Computed values

- Mg3ZnSe4 (P-43m), (210) surface: r2SCAN+rVV10 specific surface energy 0.85 J m-2